Computed values

Crystal; Case; Method; Remark; Result
[SiCl(CH3)3···SiH(OSiH3)3]‡ transition state on the gas-phase pathway to SiH(CH3)3 + SiCl(OSiH3)3; "singlet path; second reactant: a molecular model of a hydride; surface modeled: silica"; ωB97X-D3(BJ); -; "absolute value of the imaginary frequency 139 1/cm; additional inter-reactant Si–Si bond distance 3.00 angstrom; bond order from Mayer analysis of the extra Si···Si contact between the two reacting species 0.17; Hirshfeld partial charge summed over the first reactant's atoms 0.05 e"
SiMe3(NHSiMe3) adsorbed on bare β-Mo2N(001); 0.69 intact molecules per nm²; r2SCAN+rVV10; "the surface is metastable, as it has a lower form; at best metastable, as a reacted form is lower in r2SCAN+rVV10"; "d_min(C_ads-Mo_surf) 2.67 angstrom; d_min(N_ads-Mo_surf) 2.49 angstrom; d_min(H_ads-Mo_surf) 2.12 angstrom; largest change in Si-N bond length on adsorption 0.064 angstrom; largest change in C-H bond length on adsorption 0.018 angstrom; largest change in N-H bond length on adsorption 0.016 angstrom"